{"compound": "MoMnGe", "space_group": "I4/mmm", "method": "r2SCAN", "NN Mn–Ge separation [angstrom]": 2.58, "NN Mo–Ge separation [angstrom]": 2.60}
{"compound": "Na4Y3BiO8", "space_group": "R-3m, rhombohedral", "method": "r2SCAN", "NN Y–O separation [angstrom]": 2.29, "NN Bi–O separation [angstrom]": 2.38, "NN Na–O separation [angstrom]": 2.46}
{"compound": "Y8In2Ga", "space_group": "C2/m", "method": "r2SCAN", "NN Y–Ga separation [angstrom]": 2.96, "NN Y–In separation [angstrom]": 3.13}
{"compound": "rocksalt PbTe", "method": "r2SCAN+rVV10", "NN Pb–Te separation [angstrom]": 3.25}
{"compound": "Fe3Te3O9(TeO3)", "space_group": "P21/c, monoclinic", "method": "r2SCAN+U", "NN Te–O separation [angstrom]": 1.86, "NN Fe–O separation [angstrom]": 1.95}
{"compound": "double perovskite Cs2NaYbCl6", "method": "r2SCAN+rVV10", "NN Yb–Cl separation [angstrom]": 2.58, "NN Na–Cl separation [angstrom]": 2.70, "NN Cs–Cl separation [angstrom]": 3.74}
{"compound": "YZr4Ru5", "space_group": "P4/mmm, tetragonal", "method": "r2SCAN", "NN Zr–Ru separation [angstrom]": 2.75, "NN Y–Ru separation [angstrom]": 2.98}
{"compound": "CaY3S4", "space_group": "I4/mmm, tetragonal", "method": "r2SCAN", "NN Ca–S separation [angstrom]": 2.77, "NN Y–S separation [angstrom]": 2.78}
{"compound": "RbTaB2O6", "space_group": "Pmn21", "method": "r2SCAN", "NN B–O separation [angstrom]": 1.35, "NN Ta–O separation [angstrom]": 1.85, "NN Rb–O separation [angstrom]": 2.99}
{"compound": "Ca3Si2N2", "space_group": "P21/m", "method": "r2SCAN", "NN Si–N separation [angstrom]": 1.73, "minimum Si–Si interatomic distance [angstrom]": 2.30, "NN Ca–N separation [angstrom]": 2.35}
{"compound": "C13H14BClN4O4", "space_group": "P-1", "method": "r2SCAN+rVV10", "NN H–O separation [angstrom]": 0.97, "NN H–N separation [angstrom]": 1.03, "NN C–H separation [angstrom]": 1.08, "NN C–O separation [angstrom]": 1.23, "NN C–N separation [angstrom]": 1.34, "NN B–O separation [angstrom]": 1.36}
{"compound": "InAl8", "space_group": "I4/mmm", "method": "r2SCAN", "minimum Al–Al interatomic distance [angstrom]": 2.77, "NN In–Al separation [angstrom]": 2.94}
{"compound": "Ti2Co6C", "space_group": "Fm-3m, cubic", "method": "r2SCAN", "NN Co–C separation [angstrom]": 1.86, "NN Ti–Co separation [angstrom]": 2.56}
{"compound": "Fe6CoIr5", "space_group": "Immm, orthorhombic", "method": "r2SCAN", "NN Fe–Co separation [angstrom]": 2.54, "NN Fe–Ir separation [angstrom]": 2.56}
{"compound": "CsAgTiCl6", "space_group": "P312, trigonal", "method": "r2SCAN+rVV10", "NN Ti–Cl separation [angstrom]": 2.35, "NN Ag–Cl separation [angstrom]": 2.72, "NN Cs–Cl separation [angstrom]": 3.42}
{"compound": "CsCl-type TiCu", "method": "r2SCAN", "NN Ti–Cu separation [angstrom]": 2.65}
{"compound": "TlCr2PaO8", "space_group": "C2/m", "method": "r2SCAN", "NN Cr–O separation [angstrom]": 1.59, "NN Pa–O separation [angstrom]": 2.13, "NN Tl–O separation [angstrom]": 2.99}
{"compound": "HoMn2", "space_group": "P63/mmc, hexagonal", "method": "r2SCAN", "minimum Mn–Mn interatomic distance [angstrom]": 2.73, "NN Ho–Mn separation [angstrom]": 3.22}
{"compound": "Eu2Mn(BO3)2", "space_group": "C2/m", "method": "r2SCAN+U", "NN B–O separation [angstrom]": 1.37, "NN Mn–O separation [angstrom]": 2.16, "NN Eu–O separation [angstrom]": 2.58}
{"compound": "C8H8N8O7", "space_group": "P-1", "method": "r2SCAN+rVV10", "minimum C–C interatomic distance [angstrom]": 1.37}
{"compound": "CaFeCoSi2", "space_group": "I-4m2", "method": "r2SCAN", "NN Co–Si separation [angstrom]": 2.27, "NN Fe–Si separation [angstrom]": 2.27, "NN Ca–Si separation [angstrom]": 3.07}
{"compound": "V6AuGa", "space_group": "Pm-3", "method": "r2SCAN", "minimum V–V interatomic distance [angstrom]": 2.40, "NN V–Ga separation [angstrom]": 2.70, "NN V–Au separation [angstrom]": 2.71}
{"compound": "Tl3U2TiSe6", "space_group": "C2/m, monoclinic", "method": "r2SCAN+rVV10", "NN Ti–Se separation [angstrom]": 2.71, "NN U–Se separation [angstrom]": 2.89, "NN Tl–Se separation [angstrom]": 3.25}
{"compound": "BaLu2S4", "space_group": "Pnma, orthorhombic", "method": "r2SCAN", "NN Lu–S separation [angstrom]": 2.64, "NN Ba–S separation [angstrom]": 3.17}